Computed values

According to HSE06 with spin–orbit coupling, electrons in Li8SiO6 (P63cm) has a thermoelectric power at 300 K and a carrier density of 1e+18 cm⁻³ of -433 μV K⁻¹, a thermoelectric power at 300 K and a carrier density of 1e+19 cm⁻³ of -239 μV K⁻¹ and a thermoelectric power at 300 K and a carrier density of 1e+20 cm⁻³ of -84 μV K⁻¹.